First-principles data

formula, symmetry, system, method, remark, result
"SiOCH, modeled as methylated amorphous SiO₂ with 2.8 Si-CH₃ and 1.4 OH per nm²", -, "reaction OH* + toluidine → C7H8N* + H2O (toluidine = p-toluidine), 1.45 nm² cell", r2SCAN+rVV10, one patch of a glass that a learned potential made; the slab may have a lower form, transition-state Bader charge of the reacting Si atom 3.32 e; transition-state Bader charge of the reacting O atom -1.29 e; transition-state Bader charge of the reacting N atom -1.47 e; transition-state Bader charge of the reacting H atom 0.57 e
Cl segregated to the Σ3 (112)[11̄0] coherent twin STGB in body-centred cubic Mo, -, "substituting for Mo, 8.22 solute atoms per nm²", PBEsol + Landauer transport, the same calculation in r2SCAN missed its lab check on pure metals' clean boundaries; the solute changed the boundary's structure, increase in resistance-area product over the clean boundary 0.364 fΩ m²; resistance-area product 1.01 fΩ m²; electron reflection coefficient R (mean) 55.5 %; Landauer–Büttiker conductance per unit area 0.5514 ×10¹⁵ S/m²
amorphous oxide with a metal composition of In:Ga:Zn = 5:1:3, -, "O atom (bonded to 2 In and 2 Zn; 3.89 Å from the defect) at interstitial H (charge +1; as a hydroxyl; nearest metals Zn at 2.6 Å, In at 2.8 Å, Zn at 2.8 Å, In at 2.9 Å and Ga at 3.0 Å)", r2SCAN, such values missed their lab check; a learned potential made the glass; includes a lasting rearrangement of the glass, oxygen-17 quadrupolar coupling C_Q -2.68 MHz; asymmetry parameter η of the electric field gradient tensor 0.74
aqueous etch step in which HF and H₃O⁺ together break the Si-O bond of the Al-silicate cluster Si(OH)₃-OAl(OH)₂(H₂O), -, "3 further explicit waters, etchant at 1 mol/L, its parts already together, associative path", PBE0-D3(BJ)/SMD//B3LYP-D4, "this method missed its lab check; the metal has fewer neighbors than in many solids, so may react far more easily than its film; the metal may hold too few waters; forms with a further bridge, which can be much lower, were left out", activation free energy at 25 °C (largest rise from the reactants or any earlier minimum) 55.1 kJ mol⁻¹; log10 of the reaction rate per bond in 1/s from the Eyring equation at 25 °C with the preassociated etchant complex at 1 M 3.1
one lithium atom on free-standing graphene with a six-atom hole (one ring) whose 6 rim atoms are replaced by nitrogen, -, -, RPBE on r2SCAN+rVV10 geometries, the same calculation in r2SCAN+rVV10 missed its lab check, "binding energy at the most stable site, relative to the free atom (positive = bound) 4.31 eV; energy at the most stable site relative to an adatom on the pristine sheet -3.28 eV"
the gas-phase reaction LaCp2(SiH3) → LaCp2 + SiH3, -, -, PBE0-D3(BJ), not checked against measurements, "enthalpy of bond dissociation at 298 K 247.7 kJ mol⁻¹; reaction entropy change at 298 K, 1 bar 135 J/(mol K)"
dissociation of Ti(CH₃C(CH₃)O)* into Ti* and CH₃C(CH₃)O* on Al-terminated Al₃Ti(110), -, -, optB88-vdW//rev-vdW-DF2, this method puts whole depositions too far uphill, energy of reaction with all species adsorbed separately 0.99 eV
"Ca and Ti co-doped wurtzite AlN (16.7% and 16.7% of cation sites, respectively)", -, "(0001) film at -3% biaxial strain, one quasi-random Al32Ca8Ti8N48 cell", LDA, not checked against measurements, "static dielectric constant in the c-plane, strain-clamped 10.42; clamped static relative permittivity along the c axis 12.43"
palladium monosilicide, Pnma, silicon self-interstitial, r2SCAN, not checked against measurements; its lowest form is Si on Pd's site plus Pd interstitial, "activation volume of migration along the c axis -2.6 Å³; effective attempt frequency from the Vineyard formula, c direction 190 THz; magnitude of the imaginary frequency at the saddle point along c 1.8 THz"
(213̄0) 180° domain wall in wurtzite GaP, -, "an IDB* with a kink every 2½ cells, whose step moves those kinks, at +3% biaxial strain across the polar axis", LDA on r2SCAN+rVV10 geometries, not checked against measurements, γ_DW 232.1 mJ/m²; domain-wall migration barrier per unit area 167.6 mJ/m²
amorphous Al₂O₃ with 7.2 OH/nm², -, "reaction [C4H7O2]* + Mo(CO)6 → [C4H7O2]Mo(CO)5* + CO at a full inhibitor layer of butanoic acid (bound by nPrCOOH + OH* → C4H7O2* + H2O; 4.5 per nm²), 1.11 nm² cell", optB88-vdW//r2SCAN+rVV10, not checked against measurements; one patch of a glass that a learned potential made; the slab has a lower form, "transition-state energy referenced to the reactants at infinite separation 0.89 eV; ΔE‡ (from the adsorbed state) 1.53 eV; reaction energy before product desorption, relative to the separated reactants 0.65 eV; reaction energy from the separated reactants to the separated products 0.76 eV"
decomposition of adsorbed Mo(NH)(PF₃) to adsorbed Mo(NH) and PF₃ over the Mo/N-terminated (001) surface of β-Mo₂N, -, -, RPBE//rev-vdW-DF2, this method puts whole depositions too far uphill; the program warned about an electronic state, energy of reaction with all species adsorbed separately 0.26 eV